Calculated properties

When Mg2Sn2PAs3 (Cc) is calculated with AK13, the conduction-band effective mass is 0.14 m_e. When SnAgAu$_2$ (R3m) is calculated with r2SCAN meta-GGA, the electronic density of states near the Fermi level (within about 0.2 eV) is 0.286 states/eV per atom. When FeIr3 (Pm-3m) (+1.6% uniaxial strain along [001], other dimensions held) is calculated with PBEsol+SOC, the calculated electronic band gap is 0.00 eV. We ran r2SCAN meta-GGA on In$_4$P$_2$BiSb (Pmm2) (-0.5% uniaxial deformation along [100]) and found that its longest Bi bond length in the first coordination shell is 2.856 angstrom and its mean transverse normal strain is 0.133 %.